Crystal	Symmetry	System	Method	Remark	Result
ZnInGaO4	R3m	B replacing Ga (BGa), ordered model, q = +2, B relaxed off-site, without phonon–carrier scattering, n_def = 1×10²⁰ cm⁻³	r2SCAN + T-matrix and Boltzmann transport	this method missed its lab check on dopants that give free carriers; the defect's scattering is probably a little low; the real, disordered material conducts heat much less well	lattice contribution to the thermal conductivity in the c direction at 300 K 13.2 W/mK
hydroxylated α-Al2O3(0001), with 15.3 bridging OH per nm²	-	Hf atom (in a molecule with no bond to the surface; bonded to 4 O) of intact adsorbed Hf(OtBu)4, coverage 0.73 per nm²	PBEsol ΔSCF on r2SCAN+rVV10 geometries	its lab check passed, but had no case like this; its calibration, in a metal, may not carry over; less sure for a transition metal in a compound	Hf 4f7/2 BE (vs. E_vac of the adsorbate-free surface, one-point calibration to experiment) 20.23 eV
amorphous In-Ga-Zn oxide (In:Ga:Zn = 1:4:1)	-	O atom (neighbours Ga at 1.83 Å (which has 5 O), Ga at 1.93 Å (6 O), Zn at 2.10 Å (4 O), Ga at 2.12 Å (5 O); 3.88 Å from the defect) at an O vacancy (charge +2; the missing O was bonded to 1 In, 1 Ga and 1 Zn; nearest metals Zn at 2.2 Å, In at 2.4 Å, Ga at 2.7 Å, Ga at 3.2 Å and Ga at 3.8 Å)	r2SCAN with half a core hole	such values missed their lab check; a learned potential made the glass	O K-edge XAS onset shift vs. the same atom in the defect-free structure 0.24 eV; centre-of-gravity shift of the O K-edge absorption spectrum with respect to the same atom in the defect-free cell 0.23 eV
HfO2 (Pca2₁) doped with Ti at 12.5% of the cation sublattice	-	(111) film, equibiaxial strain 0%, one SQS realization (Hf28Ti4O64), lowest unconstrained path found for polarization switching in 32 f.u.	DFT-LDA	not checked against measurements; the saddle is unconfirmed	barrier height for polarization switching 49.7 meV per formula unit
bulk SiGe (F-43m) in which 1.56% of the germanium sites are occupied by manganese (impurity density 3.7×10²⁰ cm⁻³)	-	ordered alloy, neutral dopants in a periodic supercell, undoped r2SCAN lattice parameters, without SOC	LAK on r2SCAN geometries	not checked against measurements; its carriers are neither clearly free nor bound	net magnetic moment per dopant 3 μB; local magnetization on Mn 3.58 μB; magnetic moment μ_NN on the neighbors of Mn -0.34 μB
W atom dissolved interstitially in amorphous GeS2	-	charge state 0, averaged over the lowest-energy site in each cell	DFT (r2SCAN)	not checked against measurements; a learned potential made the glass; the guest binds to a flaw of the glass in some cells	heat of solution relative to bulk W -1.19 eV; solution energy relative to a free W atom -9.12 eV
3C-SiC	F-43m	Ge on C's site, charge +2, 2 unpaired electrons	HSE06 (partly with r2SCAN force constants) + T-matrix	not checked against measurements; the defect's scattering is probably a little low; a charged defect's resonance can depend on the cell's size; leaves out scattering by the defect's spin or reorientation; rough, as its electronic state depends on the k-points	minimum resonant phonon-scattering frequency, sharp or broad, from the phase shifts δ(ω) 4.5 THz
α-cristobalite SiO2(101) with a single-silanol density of 4.9 nm⁻²	-	loss peak (mostly the O-H stretch of hydrogen-bonded OH bonded to Si) in the infrared difference spectrum (after less before, reacting groups only, field normal to the surface, 20 cm-1 line width) of the step O-HfCl3* + iPrOH → O-HfCl2(OiPr)* + HCl (earlier: HfCl4 binds at O-H and loses Cl as HCl), simulation cell of 1.6 nm²	r2SCAN+rVV10	not checked against measurements; the product may have lower forms	infrared (IR) absorption intensity lost per simulation cell, as for one line of the same height 110 km/mol
Ti2AlC	P6_3/mmc	interstitial P (P(i)) diffusion	DFT (r2SCAN)	not checked against measurements	migration energy for three-dimensional diffusion excluding zero-point energy 5.66 eV; ZPE-corrected migration barrier for 3D diffusion 5.65 eV
clean (110) surface of GaAs	-	surface Ga atom (bonded to 3 As, and to O of the adsorbate; 0.5 Å below the adsorbate-free surface's top heavy atom) beside intact adsorbed iPrOH, coverage 0.74 × 10¹⁴ cm⁻²	HSE06 ΔSCF on r2SCAN+rVV10 geometries	its lab check passed, but had no case like this; its calibration, in a metal, may not carry over	Ga 2p3/2 BE (vs. E_vac of the adsorbate-free surface, one-point calibration to experiment) 1122.02 eV
clean monoclinic HfO2(001) slab	-	N atom (in C6H16NSi; bonded to 2 C and Si) of reacted SiH3(NiPr2) (split into C6H16NSi (on Hf and O) and H (on Hf)), coverage 0.95 × 10¹⁴ cm⁻²	HSE06 ΔSCF on r2SCAN+rVV10 geometries	not checked against measurements; the surface is metastable, as it has a lower form; other products may be lower	N 1s core-electron binding energy shift (ΔCEBE) relative to N attached to 2 C and Si in an isolated SiH3(NiPr2) molecule 0.20 eV
O at an interstitial site in amorphous Ga-Zn oxide (Ga:Zn = 5:1 at. ratio)	-	site hosting a peroxide (O₂²⁻) unit at defect charge 0, one O lying 1.92 and 2.02 Å from two Ga atoms, the other 1.99 Å from Zn and 2.05 Å from Ga	HISS	a learned potential made the glass; not checked against measurements, and a related check on crystals missed; one site in one model	transition level ε(0/2−) measured down from the CBM 2.46 eV; transition level ε(0/2−) measured from the VBM 1.98 eV
gas-phase electron-impact dissociative ionization e + ZrCl4(CO) → ZrCl4⁺ + CO + 2e	-	-	CCSD(T)//ωB97X-D3(BJ)	not checked against measurements	thermochemical threshold E_th(0 K) 11.62 eV
otherwise H-covered Ge(110)	-	reaction AsH2* + H* → AsH* + H2(g) (elimination from an adsorbed fragment; the group's H leaves with the other site's H) at two bonded surface atoms (Ge-AsH2 and Ge-H), 1.36 nm² cell	RPBE//r2SCAN+rVV10	not checked against measurements	reaction barrier 1.50 eV; maximum uphill energy along the full pathway through desorption, from any state to any later one 1.50 eV
(110)-oriented silicon in which every top surface atom carries one H atom	-	etch step (*Si)SiH3 + *Si-H → *Si-*Si + SiH4(g) (SiH4 leaving, with a neighbour's H; once the site has reacted with 2 H2), in-plane cell area of 1.25 nm²	HSE06-D3(BJ)//r2SCAN+rVV10	r2SCAN+rVV10 missed its lab check on desorption; may include the relief of strain in an etched pit	reaction energy to separated products 0.43 eV; desorption energy E_des of the volatile product 0.32 eV
CHCHCHCHCCHCH* + O* -> CHCHCCHCHCHC* + OH* on Rh (100)	-	-	harmonic transition-state theory on r2SCAN+rVV10//rev-vdW-DF2	the same calculation in rev-vdW-DF2 missed its lab check on barriers	log10 of the forward rate constant in s⁻¹ at 200 °C, per site at unit coverages 3.6; log10 of the forward rate constant in s⁻¹ at 300 °C, per site at unit coverages 5.1; log10 of the forward rate constant in s⁻¹ at 400 °C, per site at unit coverages 6.2; common logarithm of the rate constant of the back reaction in s⁻¹ per site, at 300 °C and unit coverages 2.8
zinc-blende GaP	F-43m	Te on P's site next to a vacancy of Ga, charge +1, spin 3/2, about C3v symmetry, nucleus: Te with 3 Ga at 2.68 Å, part of the defect, 3.52 Å from the atom with the most spin	DD-PBE0 on HSE06 geometries	the ground state is unsure	spin density integrated over the atom's Voronoi cell 0.165 electrons
CH3CH2OH* → CH3CHOH* + H* on Ir(111) with 2.5 nm⁻² of preadsorbed N,N'-dimethylacetamidinate	-	1.61 nm² cell, Me-amd: N,N'-dimethylacetamidinate	optB88-vdW//rev-vdW-DF2	the same calculation in rev-vdW-DF2 missed its lab check on clean surfaces' barriers	activation barrier relative to the adsorbed reactant 0.96 eV; reverse barrier referenced to the products adsorbed separately 0.89 eV
interstitial O near the a-Al2O3/a-InGa3Zn2O8 interface	-	inside the amorphous Al2O3 film, 5.4 Å off interface 1, 0 state bonded to 1 aluminum and 1 oxygen, -2 state bonded to 3 aluminum	hybrid DFT (HSE06)	one site in one model; a metastable level; this method missed its lab check; includes rebonding	ΔQ between the relaxed geometries of charge states 0 and -1 7.2 amu^½ Å
interstitial Y in amorphous BN with sp²-hybridized bonding	-	charge state +1, averaged over the lowest-energy site in each cell	DFT (r2SCAN)	this method missed its lab check; the glass is a bond-switching model	NN distance around Y 2.32 Å
GaN(10-10) with a 1:1 F:Ga and 1:1 H:N top-layer termination, after HF adsorption of 2.0 nm⁻²	-	removal of one surface atom as NH3(g), cell area 0.99 nm²	r2SCAN+rVV10	not checked against measurements; an upper bound	removal energy of the most easily removed site found, with surface species providing any ligands 2.73 eV
bare W(110)	-	W atom (in ClOW; bonded to O and Cl, and to 3 W of the surface) of reacted WOCl4 (split into ClOW (on W) and 3 × Cl (on W)), coverage 0.88 per nm²	r2SCAN ΔSCF on r2SCAN+rVV10 geometries	its lab check passed, but had no case like this; other products may be lower; less sure for a transition metal in a compound	W 4f7/2 core-level binding energy (CLBE, Fermi-level reference, aligned to one measured peak) 31.54 eV; W 4f7/2 CLS relative to the substrate component 0.15 eV; initial-state part of BE(W 4f7/2) − BE(substrate W 4f7/2) 0.28 eV; relaxation contribution to the W 4f7/2 chemical shift with respect to the substrate peak -0.13 eV
SiO2/4H-SiC structure (polar faces) after nitridation	-	C atom (bonded to 4 Si at 1.89 to 1.90 Å; 3.2 Å from the defect's centre; 3.2 Å into the 4H-SiC from the interface at the C face (000-1) of 4H-SiC) at interstitial H (charge +1; 2.3 Å into the 4H-SiC from the interface at the C face (000-1) of 4H-SiC) in a stack	r2SCAN ΔSCF on HSE06 geometries	atoms' shifts narrowly missed their lab check; one small model of the interface	C 1s core-level shift (CLS) referenced to the same atom in the defect-free cell 0.27 eV
sphalerite (ZnS)	-	Sr replacing Zn (SrZn), using elemental reference phases for the atomic chemical potentials	rev-vdW-DF2 with HSE06 band edges	not converged with the cell's size; not checked against measurements	defect formation energy at mid-gap -0.72 eV; favoured charge state with the Fermi energy at the middle of the band gap 0.00 e
HCHO* dissociation into CH2* + O* on the Ru(0001) surface at an acac coverage of 2.5 nm⁻²	-	1.59 nm² cell, acac: acetylacetonate	RPBE//rev-vdW-DF2	the barrier may be too high, as the path starts above the reactants' lowest state; the clean surface's cell may differ in width	change in apparent activation energy relative to the clean surface, both measured from the gas phase 0.50 eV
β-Si3N4(0001) with 6.0 NH2 and 6.0 NH per nm²	-	band of the bend of NH bonded to two Si (the higher in wavenumber of 2 such; one mode per cell) at the reacting site before the step N-MoF5* + N2H4 → N-MoF4(NHNH2)* + HF (earlier: MoF6 binds at N-H and loses F as HF; one surface proton had also moved), 1.5 nm² cell	rev-vdW-DF2	such values missed their lab check in r2SCAN+rVV10	harmonic vibrational frequency 1202 cm^-1
amorphous indium gallium zinc oxide with an atomic ratio of In:Ga:Zn = 3:1:1	-	O atom (bonded to 3 In and 1 Zn; 3.64 Å from the defect) at interstitial H (charge -1; as H on metal; nearest metals In at 1.8 Å, In at 2.2 Å, In at 2.8 Å, Ga at 3.6 Å and In at 3.6 Å)	DFT (r2SCAN)	not checked against measurements; a learned potential made the glass; the structure isn't a minimum in HSE06; usually not the lowest form at this charge; includes a lasting rearrangement of the glass; without the cell's charged background, about 0.2 eV higher per unit of positive charge; with the core hole its sign may differ	O 1s binding energy shift without final-state effects, relative to the O average in the defect-free film -0.10 eV; initial-state O 1s core-level shift (CLS) from the same atom's binding energy in the pristine structure 0.03 eV
monoclinic ZrO2	P2_1/c	Pd replacing Zr (PdZr), net spin moment: 1 μB for charge -1, 0 μB for charge -2, metastable defect configuration for charge -1	HISS	such values missed their lab check	FWHM at 0 K of the luminescence from electron capture by a centre of charge -1 0.55 eV
Al(dmap)I2* → AlI2* + dmap* on the Al-terminated NiAl(100) surface	-	dmap: 1-dimethylamino-2-propoxide	harmonic transition-state theory on RPBE//rev-vdW-DF2	close to its periodic image, so may depend on the cell's size	200 °C forward rate constant, log10(k/s⁻¹) 7.3; 300 °C forward rate constant, log10(k/s⁻¹) 8.4; 400 °C forward rate constant, log10(k/s⁻¹) 9.1; common logarithm of the reaction probability per molecule striking the surface from the gas at 300 °C -0.5
substitutional Be on the Ru site in amorphous Ru80P20	-	averaged over the different sites	DFT (r2SCAN)	a learned potential made the glass	magnetic moment on Be 0 μB; NN distance around Be 2.34 Å
the reaction SiH2OH* → SiH2* + OH* on Mo/Si-terminated tetragonal MoSi2(110)	-	-	RPBE//rev-vdW-DF2	-	activation barrier relative to the adsorbed reactant 0.81 eV
interfacial Zn in the Cu(111)/TaN(111) coincidence cell (rocksalt TaN terminated by Ta)	-	1 solute per 0.72 nm², 13:9 surface unit cell match, twist angle 13.9°, TaN strain -2.3% and -2.3%	RPBE	not checked against measurements; an idealized interface, with no sites tried inside the TaN; the partner has distorted	energy change on moving the solute from a substitutional site in bulk Cu to the most stable segregation site -0.08 eV